Calculated properties

compound & space group & case & theory & remark & result \\
\hline
(100) TiPdAu$_2$ surface & Pmmn, No. 59 & 9.4-Å-thick slab & DFT-LDA & - & work function φ 4.9 eV \\
LaIrAs$_2$ & - & film with its surfaces parallel to the (11$\bar{2}$0) planes, ≈10-Å-thick layer, indices in the ordered crystal's lattice basis & hybrid DFT (HSE06) & - & work function φ 3.8 eV \\
Sr$_3$YPd$_8$ & Cm, No. 8 & neutral Pd vacancy (V$_{\mathrm{Pd}}$) (site 3 of 4), relative to the pure elements, supercell of 36 atoms & hybrid DFT (HSE06) & doubtful: it includes the strain energy of another functional's geometry & formation enthalpy 2.1 eV \\
HfZrTaS$_6$ & P312, No. 149 & neutral S vacancy (V$_{\mathrm{S}}$), 27-atom host supercell & rVV10 & - & near-Fermi-level density of states (DOS, window half-width ≈ 0.4 eV) 0.449 states/eV per atom \\